First-principles data

ωB97M-V/C-PCM//B3LYP-D4 run on aqueous oxidation of the Si-Si bond of Si(OH)-Si across the dimer of a nine-atom cage cut from Si(100) and capped with H (a cluster model of silicon) by peracetic acid, 3 additional explicit water molecules, 1 M etchant, stepwise oxidation (remark: this method missed its lab check; the change with temperature is unreliable) finished: log10 of the Eyring rate per bond in s⁻¹ (80 °C, 1 mol/L of etchant) = -1.8
r2SCAN-D4/SMD//B3LYP-D4 run on Sc-O bond breaking by HF(aq) in Sc2O3 modeled as a Sc(OH)F(H2O)-OSc(OH)2(H2O) cluster, extra explicit waters: 3, etchant: 1 M, path: new group binds to the metal first (remark: this method missed its lab check; the change with temperature is unreliable; the metal has fewer neighbors than in many solids, so may react far more easily than its film; the metal may hold too few waters; ωB97M-V's barriers on metals are below measured ones; forms with a further bridge, which can be much lower, were left out) finished: log10 of the Eyring rate per bond in s⁻¹ (80 °C, 1 mol/L of etchant) = 6.8
PBE0-D3(BJ)/SMD//B3LYP-D4 run on H3O⁺-assisted cleavage of the Ge–O bond by HF in water for the GeCl3-OGeH3 cluster model of GeO2, reactants plus 3 explicit H2O, preformed etchant complex conc. 1 M, associative mechanism (remark: this method missed its lab check; the change with temperature is unreliable) finished: log10 of the Eyring rate per bond in s⁻¹ (80 °C, 1 mol/L of preassociated etchant) = 3.2
LC-ωPBE-D3(BJ)/SMD//B3LYP-D4 run on Zr-O bond breaking by H3PO4(aq) in ZrO2 modeled as a ZrF3-OZr(OH)3 cluster, extra explicit waters: 3, etchant: 1 M, path: new group binds to the metal first (remark: this method missed its lab check; the change with temperature is unreliable; the metal has fewer neighbors than in many solids, so may react far more easily than its film; the metal may hold too few waters; ωB97M-V's barriers on metals are below measured ones; forms with a further bridge, which can be much lower, were left out) finished: log10 of the Eyring rate per bond in s⁻¹ (80 °C, 1 mol/L of etchant) = 3.8, log10 of the Eyring rate per bond in s⁻¹ (160 °C, 1 mol/L of etchant) = 5.6
PBE0-D3(BJ)/SMD//B3LYP-D4 run on Br2-induced oxidation in water of the Ga–As linkage in a GaCl2(H2O)–AsH2 cluster representing GaAs, 3 additional explicit water molecules, 1 M etchant, stepwise oxidation (remark: this method missed its lab check; the change with temperature is unreliable; the metal has fewer neighbors than in many solids, so may react far more easily than its film; the metal may hold too few waters; ωB97M-V's barriers on metals are below measured ones) finished: log10 of the Eyring rate per bond in s⁻¹ (80 °C, 1 mol/L of etchant) = -2.4
r2SCAN-D4/SMD//B3LYP-D4 run on breaking of the silicon–oxygen bond of Si(OH)3–OB(OH)2, a molecular model of borosilicate glass, by solvent water with the aid of H3PO4, 3 extra explicit H2O, [etchant] = 1 M, associative pathway (remark: this method missed its lab check; the change with temperature is unreliable) finished: log10 of the Eyring rate per bond in s⁻¹ (80 °C, 1 mol/L of etchant) = 1.9, log10 of the Eyring rate per bond in s⁻¹ (160 °C, 1 mol/L of etchant) = 1.9
r2SCAN-D4/SMD//B3LYP-D4 run on the aqueous cleavage of the Si-Si bond of SiH2(OH)-Si(OH)3 (a cluster model of silicon) by water, 3 further explicit waters, in pure water, associative path (remark: this method missed its lab check; the change with temperature is unreliable) finished: log10 of the Eyring rate per bond in s⁻¹ (80 °C, in pure water) = -4.9, log10 of the Eyring rate per bond in s⁻¹ (160 °C, in pure water) = -3.4
DLPNO-CCSD(T)/CBS//B3LYP-D4 plus ωB97M-V/SMD solvation run on aqueous oxidation of the Si-Si bond of SiH2-SiH2 in the ring SiH2(SiH2)3 (a cluster model of amorphous silicon) by H2O2, one-step oxidation, [etchant] = 1 M, 3 extra explicit H2O (remark: this method missed its lab check; the change with temperature is unreliable) finished: log10 of the Eyring rate per bond in s⁻¹ (80 °C, 1 mol/L of etchant) = -5.5
r2SCAN-D4/SMD//B3LYP-D4 run on aqueous cleavage of the Si-Si bond of SiH-Si under the dimer of a nine-atom cage cut from Si(100) and capped with H (a cluster model of silicon) by water, direct pathway with no adduct intermediate, in pure water, 3 extra water molecules treated explicitly (remark: this method missed its lab check; the change with temperature is unreliable) finished: log10 of the Eyring rate per bond in s⁻¹ (80 °C, in pure water) = -6.9, log10 of the Eyring rate per bond in s⁻¹ (160 °C, in pure water) = -4.8
ωB97M-V/C-PCM//B3LYP-D4 run on aqueous cleavage of the Zn-O bond of Zn(OH)(H2O)2-OZn(OH)(H2O)2 (a cluster model of an oxide of In, Ga, Zn or Sn, such as IGZO or ITO) by F⁻, extra explicit waters: 3, etchant: 1 M, path: new group binds to the metal first (remark: this method missed its lab check; the change with temperature is unreliable; the metal has fewer neighbors than in many solids, so may react far more easily than its film; the metal may hold too few waters; ωB97M-V's barriers on metals are below measured ones; forms with a further bridge, which can be much lower, were left out) finished: log10 of the Eyring rate per bond in s⁻¹ (80 °C, 1 mol/L of etchant) = 7.5
DLPNO-CCSD(T)/CBS//B3LYP-D4 plus ωB97M-V/SMD solvation run on aqueous cleavage of the Si-As bond of SiH2(OH)-AsH2 (a cluster model of arsenic-doped silicon) by F⁻, 3 extra explicit H2O, [etchant] = 1 M, associative pathway (remark: this method missed its lab check; the change with temperature is unreliable) finished: log10 of the Eyring rate per bond in s⁻¹ (80 °C, 1 mol/L of etchant) = 3.7
PBE0-D3(BJ)/SMD//B3LYP-D4 run on breaking of the B–F bond of [B(OH)2F-F]⁻(aq) by a water molecule with the aid of HF, dissociative mechanism, 3 additional explicit waters, etchant concentration 1 mol/L (remark: this method missed its lab check; the change with temperature is unreliable) finished: log10 of the Eyring rate per bond in s⁻¹ (80 °C, 1 mol/L of etchant) = 2.5